orthorhombic AuRh2Y2 [Cmmm, orthorhombic] | r2SCAN meta-GGA | E_form -0.80 eV per atom